{"compound": "hydrogenation of hfac* by CH₃OH* to hfacH* and CH₃O* on Rh(111)", "system": "Hhfac: hexafluoroacetylacetone (enol), hfac: hexafluoroacetylacetonate", "method": "harmonic transition-state theory on r2SCAN+rVV10//rev-vdW-DF2", "remark": "the same calculation in rev-vdW-DF2 missed its lab check on barriers; a lower minimum lies just before the saddle; no saddle was found on the path; the slab's lower magnetic state isn't used", "base-10 logarithm of the per-site forward rate constant in s⁻¹ at 200 °C and unit coverages": 11.5, "base-10 logarithm of the per-site forward rate constant in s⁻¹ at 300 °C and unit coverages": 11.6, "base-10 logarithm of the per-site forward rate constant in s⁻¹ at 400 °C and unit coverages": 11.7}
{"compound": "AlF₂ on Mo(110)", "method": "rev-vdW-DF2", "remark": "this method missed its lab check", "formation energy w.r.t. Al(s) + HF(g) + H₂(g) [eV]": -3.94}
{"compound": "freestanding (001)-oriented tetragonal ZrO₂ (P42/nmc) thin film with a thickness of 6 cation layers", "system": "each surface loses 2 O per 26 Å² cell and gains 2 F per O lost, hkl referred to a 3.6 × 3.6 × 5.2 Å cell", "method": "one-shot HSE06 on r2SCAN+rVV10 orbitals and geometries", "remark": "not checked against measurements; it may have no barrier to the lower form; only metastable; the k-mesh can miss a band edge", "ionization energy of the surface with the higher vacuum level [eV]": 9.18, "E_vac − E_VBM at the surface with the lower E_vac [eV]": 9.16, "electron affinity (E_vac − E_C), higher-E_vac face [eV]": 3.41, "electron affinity relative to the lower of the film's two vacuum levels [eV]": 3.38, "calculated energy band gap (counting any surface states) [eV]": 5.77}
{"compound": "F occupying the oxygen site in amorphous 2:1:2 In-Ga-Zn oxide", "system": "E_F at the CBM, chemical potentials referenced to ½F₂ and ½O₂", "method": "HSE06 (relaxed in HSE06)", "remark": "a learned potential made the glass; not checked against measurements; some sites trap no further electrons; some of its traps are shallow in r2SCAN, and may ionise in a larger cell", "standard deviation of the site-dependent formation energy for the charge state q = -1 [eV]": 0.53}
{"compound": "α-cristobalite SiO₂(101) with 4.9 Q³ silanols/nm²", "system": "F atom (bonded to Sn; one of 2 alike) of intact adsorbed SnF4, coverage = 0.61/nm2", "method": "r2SCAN ΔSCF on r2SCAN+rVV10 geometries", "remark": "its lab check passed, but had no case like this", "F 1s XPS binding energy referred to the vacuum level of the surface before adsorption and calibrated to a single measured peak [eV]": 690.75}
{"compound": "4H-SiC", "system": "Hᵢ-Oᵢ pair, 4H structure, charge state +1, at the carbon site coordinated by 4 silicon atoms at 1.88 to 1.90 Å", "method": "r2SCAN", "mean QTAIM charge q(Si) of 2 atoms 3.1 Å from the centre of the defect [e]": 2.71, "mean QTAIM charge q(C) of 2 atoms 3.1 Å from the centre of the defect [e]": -2.71, "mean QTAIM charge q(C) of 2 atoms 3.5 Å from the centre of the defect [e]": -2.74, "C Bader charge (one atom, 3.7 Å from the defect center) [e]": -2.70}
{"compound": "Si(100)-(2×1), with one Cl on each dimer atom", "system": "etch step (*Si)2(*SiCl)Si• + CH3Cl(g) → (*Si)2(*SiCl)SiCl + CH3(g) (the dangling bond taking Cl from CH3Cl), 1.18 nm² cell", "method": "transition-state theory on HSE06-D3(BJ)//r2SCAN+rVV10 with a CCSD(T) cluster correction", "remark": "this method missed its lab check on barriers; semilocal DFT tends to lower or remove radicals' barriers", "log10 r (r in s⁻¹ per free site) from the gas phase at 1 Torr, 25 °C": -1.6, "log10 r (r in s⁻¹ per free site) from the gas phase at 1 Torr, 250 °C": 0.3, "log10 r (r in s⁻¹ per free site) from the gas phase at 1 Torr, 600 °C": 1.6, "base-10 logarithm of the forward rate constant in s⁻¹ at 25 °C, with the adsorbed state as the initial state": 4.5, "base-10 logarithm of the forward rate constant in s⁻¹ at 250 °C, with the adsorbed state as the initial state": 7.8, "base-10 logarithm of the forward rate constant in s⁻¹ at 600 °C, with the adsorbed state as the initial state": 9.7}
{"compound": "gas-phase dissociative ionization e⁻ + SeEtCl → SeCl⁺ + C2H5 + 2 e⁻", "method": "r2SCAN-D4//ωB97X-D3(BJ)", "remark": "not checked against measurements", "thermodynamic threshold (T = 0 K) [eV]": 11.62}
{"compound": "amorphous Al₂O₃ with 7.2 OH/nm²", "system": "reaction O-H* + MoO2Cl2 → O-MoO2Cl* + HCl at a full inhibitor layer of 1,2,4-triazole (bound by triazole + OH* → C2H2N3* + H2O; 2.7 per nm²), 1.11 nm² periodic slab, gas held at 10 Pa", "method": "transition-state theory on rev-vdW-DF2//r2SCAN+rVV10", "remark": "not checked against measurements; from a constrained structure, not a true saddle; one patch of a glass that a learned potential made; the slab has a lower form; with estimated vibrations", "common logarithm of the net per-site reaction rate in s⁻¹ at 250 °C, competition from other reactions ignored": 0.4, "common logarithm of the net per-site reaction rate in s⁻¹ at 400 °C, competition from other reactions ignored": 0.2, "common logarithm of the net per-site reaction rate in s⁻¹ at 550 °C, competition from other reactions ignored": 0.2}
{"compound": "m-HfO₂(001) on a-SiO₂", "system": "O atom (bonded to 3 Hf at 2.04 to 2.14 Å; 6.0 Å into the monoclinic HfO2 from the interface) in a stack", "method": "HSE06 ΔSCF", "remark": "atoms' shifts narrowly missed their lab check; one small model of the interface", "O 1s XPS chemical shift from the mean line in the interior of the monoclinic HfO₂ layer [eV]": -0.22}
{"compound": "gaseous PtBr2", "system": "name: platinum dibromide", "method": "B2GP-PLYP-D3(BJ)//ωB97X-D3(BJ)", "remark": "the singlet is spin-contaminated, so the true gap is probably about twice this", "relative electronic energy of the singlet (triplet = 0) [eV]": 0.24}
{"compound": "amorphous indium gallium zinc oxide with an atomic ratio of In:Ga:Zn = 3:1:1", "system": "metal atom (of those within 4 Å) whose 1s level changes most at interstitial H (charge +1)", "method": "HSE06 on r2SCAN geometries", "remark": "such values missed their lab check, which had only other elements; a learned potential made the glass; some sites include a lasting rearrangement of the glass", "unsigned ¹¹⁵In QCC (C_Q), avg. of 11 In sites [MHz]": 250, "minimum magnitude of the ¹¹⁵In quadrupolar coupling constant C_Q over 11 In sites [MHz]": 161, "largest absolute ¹¹⁵In quadrupole coupling constant C_Q among 11 sites where the atom is In [MHz]": 330, "1σ variation over 11 In sites in the unsigned ¹¹⁵In NMR quadrupolar coupling C_Q [MHz]": 68, "absolute value of C_Q(¹¹⁵In), averaged over the 4 sites with 5-fold oxygen coordination [MHz]": 254, "absolute value of C_Q(¹¹⁵In), averaged over the 6 sites with 6-fold oxygen coordination [MHz]": 235}
{"compound": "interstitial O₂ molecule in a-InGaO with In:Ga = 1:5", "system": "void-adjacent site whose q = 0 configuration is triplet O₂ with neither O metal-bound", "method": "DD-PBE0", "remark": "a learned potential made the glass; not checked against measurements, and a related check on crystals missed; one site in one model", "correlation energy U [eV]": 0.32}
{"compound": "gaseous RhCp(CO)(SMe2)", "system": "name: carbonyl(cyclopentadienyl)(dimethyl sulfide)rhodium", "method": "ωB97M-V without VV10//ωB97X-D3(BJ)", "remark": "not checked against measurements", "average static electronic dipole polarizability [Å3]": 22.6}
{"compound": "nitrogen interstitial in an amorphous Al₂O₃ capacitor stack with Mo(110) electrodes", "system": "1.3 Å from the outermost atomic plane of the electrode at interface 1, 8.9×10¹³ cm⁻²", "method": "PBEsol", "remark": "one site in one model; only its sign was checked against measurements", "ΔSBH for electrons (positive = increase in effective work function) [eV]": -0.07}
{"compound": "adsorbed WF₆ on hydroxylated bixbyite-type Y₂O₃(111), 3.1 bridging OH/nm²", "system": "associative (non-dissociative) adsorption at 0.52 nm⁻²", "method": "r2SCAN+rVV10", "remark": "not checked against measurements; a bond of the surface opens", "adsorption energy (negative if bound) [eV]": -3.56}
{"compound": "TiSi2", "space_group": "Cmcm", "system": "randomly placed Ti vacancies, 12.1 per 100 lattice sites, or 36% of the Ti sites", "method": "PBEsol", "remark": "a cell changed shape, which a film might not allow", "theoretical density [g/cm^3]": 3.65, "ΔV/V_0 vs. the defect-free crystal with equal site count (uncertainty ≥ 0.5 percentage points) [%]": -5.8}
{"compound": "a-InGaZnO₄", "system": "O atom (bonded to 1 In, 2 Ga and 1 Zn at 1.88 to 2.18 Å), quenched sample no. 7, free of defects", "method": "HSE06 on r2SCAN geometries", "remark": "such values missed their lab check; a learned potential made the glass", "nuclear quadrupole coupling constant C_Q of ¹⁷O [MHz]": -3.31}
{"compound": "(La, Mo) co-doped monoclinic HfO₂ (P21/c) with 6.25% La and 3.12% Mo on the cation sites", "system": "0 GPa, Hf₂₉La₂MoO₆₄ quasirandom supercell, single configuration", "method": "r2SCAN+rVV10", "remark": "not checked against measurements", "energy above the polar orthorhombic phase (Pca2_1) [meV per formula unit]": -21.7}
{"compound": "Sr and Ge co-doped wurtzite GaN (25% and 25% of cation sites, respectively)", "system": "0 GPa, Ga₂₄Sr₁₂Ge₁₂N₄₈ quasirandom supercell, single configuration", "method": "HSE06", "remark": "not checked against measurements", "electromechanical coupling coefficient k_t² [%]": 2.4}
{"compound": "hydrogenated amorphous SiC with 42 atomic percent hydrogen (simulated as Si₄₀C₄₄H₆₀)", "system": "reaction Si-C + H2O → Si-OH + H-C of one molecule with one Si-C bond, at one 1.9 Å bond picked as typical, with the attacked Si bonded to 4 C, and the leaving C to 2 H and 2 Si at angles of 106°, 108° and 109° to the bond, at the transition state", "method": "r2SCAN+rVV10", "remark": "the glass is a bond-switching model", "Bader atomic charge Q of the attacked silicon centre [e]": 2.66, "partial charge (Bader) on the leaving C [e]": -1.15, "net Bader charge on the reacting molecule's O [e]": -1.35, "Bader charge on the transferred H atom [e]": 0.40}
{"compound": "bixbyite In₂O₃", "space_group": "No. 206", "system": "B_{O}", "method": "r2SCAN", "r_min(B–O), charge state q = +5 [angstrom]": 1.47, "B dopant offset from the lattice site at q = +5 [angstrom]": 2.56, "r_min(B–O), charge state q = +4 [angstrom]": 1.47, "B dopant offset from the lattice site at q = +4 [angstrom]": 2.60, "r_min(B–O), charge state q = +3 [angstrom]": 1.48, "B dopant offset from the lattice site at q = +3 [angstrom]": 2.65}
{"compound": "amorphous MoO₃ surface (4.1 OH nm⁻²) representing the native oxide on Mo relative to the amorphous SiO₂ surface (4.1 OH nm⁻²)", "system": "initial uptake of (benzene)(1,3-cyclohexadiene)ruthenium with no inhibitor, precursor pressure at the surface 10 Pa", "method": "transition-state theory on HSE06-D3(BJ)//r2SCAN+rVV10 (no better than guessing on published processes)", "remark": "r2SCAN+rVV10 missed its lab check on sticking probabilities; first steps on ideal surfaces, not a film's selectivity; one patch of a glass that a learned potential made; the limits are for a further step that takes 1 s or no time; the slab has a lower form; this approach missed its lab check on selectivity; uptake on SiO2 may be too low; uptake on oxidised Mo is rough", "lower limit of log10(uptake rate on oxidized Mo / uptake rate on SiO₂) at 150 °C": -3.7, "lower limit of log10(uptake rate on oxidized Mo / uptake rate on SiO₂) at 250 °C": -3.1, "lower limit of log10(uptake rate on oxidized Mo / uptake rate on SiO₂) at 350 °C": -3.5, "upper bound on log10(r_ox-Mo/r_SiO₂) at 150 °C": 4.7, "upper bound on log10(r_ox-Mo/r_SiO₂) at 250 °C": 2.1, "upper bound on log10(r_ox-Mo/r_SiO₂) at 350 °C": 4.8}
{"compound": "amorphous indium gallium zinc oxide with an atomic ratio of In:Ga:Zn = 1:4:1", "system": "In atom (neighbours O at 2.11, 2.20, 2.20, 2.23, 2.24 and 2.33 Å; nearest metal Ga at 3.26 Å; 4.68 Å from the defect) at an O vacancy (charge +1; the missing O was bonded to 1 In, 2 Ga and 1 Zn; nearest metals In at 2.1 Å, Ga at 2.4 Å, Zn at 2.6 Å, Ga at 2.8 Å and Zn at 3.2 Å)", "method": "r2SCAN", "remark": "a learned potential made the glass; this form is never the stable one in HSE06", "l = 0 component of the spin population in the atom's PAW augmentation sphere [electrons]": 0.003, "p-orbital spin population in the atom's PAW sphere [electrons]": 0.000, "d-projected spin population within the atomic PAW sphere [electrons]": 0.000}
{"compound": "Ru(CO) adsorbed on Ru(10-15)", "method": "r2SCAN+rVV10//rev-vdW-DF2", "remark": "the same calculation in rev-vdW-DF2 missed its lab check", "formation energy relative to Ru(s), CH₄(g), H₂O(g) and H₂(g) [eV]": 1.19}
{"compound": "the gas-phase dissociative ionization e⁻ + MoCpCl(CO)3 → MoCl(CO)3 + Cp⁺ + 2 e⁻", "method": "r2SCAN-D4//ωB97X-D3(BJ)", "remark": "not checked against measurements", "thermodynamic threshold (T = 0 K) [eV]": 11.32}
{"compound": "clean RuAl(110)", "system": "Al atom (bonded to C and 2 Cl, and to 2 Ru and Al of the surface) of intact adsorbed AlMeCl2, coverage = 1.00/nm2", "method": "RPBE ΔSCF on r2SCAN+rVV10 geometries", "remark": "its lab check passed, but had no case like this; its calibration, in a metal, may not carry over; at best metastable, as a reacted form is lower", "BE(Al 2p3/2) relative to the Fermi edge with single-line experimental calibration [eV]": 73.21}
{"compound": "GaSb", "system": "C_{Ga}", "method": "DD-RSH-CAM", "r_min(C–Sb), charge state q = +1 [angstrom]": 2.31, "C dopant offset from the lattice site at q = +1 [angstrom]": 0.04, "r_min(C–Sb), charge state q = 0 [angstrom]": 2.32, "C dopant offset from the lattice site at q = 0 [angstrom]": 0.05, "r_min(C–Sb), charge state q = -1 [angstrom]": 2.32, "C dopant offset from the lattice site at q = -1 [angstrom]": 0.10}
{"compound": "gas-phase reaction GeCl3(SMe) → GeCl3 + SMe", "method": "PBE0-D3(BJ)", "initial-state Ge-S bond length for the ligand that is lost [angstrom]": 2.174, "summed Wiberg-Mayer bond order to the departing ligand": 0.97, "relaxed force constant of the bond that breaks [N/m]": 243, "Bader charge of the leaving ligand in the reactant [e]": -0.27, "electronic bond dissociation energy without fragment relaxation [kJ/mol]": 302}
{"compound": "wurtzite-structure ZnO with 50% of its cation sites occupied by Mg", "system": "(0001) film, +2% epitaxial strain, one Zn₂₄Mg₂₄O₄₈ SQS supercell", "method": "r2SCAN+rVV10", "remark": "not checked against measurements", "a lattice parameter [angstrom]": 3.312, "unit-cell parameter c [angstrom]": 4.993}
{"compound": "fragmentation of a free NiS molecule into Ni⁺ + S⁻ by inelastic electron scattering", "method": "B2GP-PLYP-D3(BJ)//ωB97X-D3(BJ)", "remark": "not checked against measurements", "thermodynamic threshold (T = 0 K) [eV]": 8.77}
{"compound": "clean GaN(101̄0)", "system": "surface Ga atom (bonded to 3 N, and to O of the adsorbate; level with the adsorbate-free surface's top heavy atom) beside intact adsorbed EtOH, coverage = 1.01/nm2", "method": "r2SCAN ΔSCF on r2SCAN+rVV10 geometries", "remark": "its lab check passed, but had no case like this; at best metastable, as a reacted form is lower", "ΔE_B(Ga 2p3/2) relative to the substrate line [eV]": 0.29, "Ga 2p3/2 XPS shift due to initial-state effects, measured from the substrate's own peak [eV]": 0.03, "final-state contribution to the Ga 2p3/2 core-level shift relative to the substrate peak [eV]": 0.26}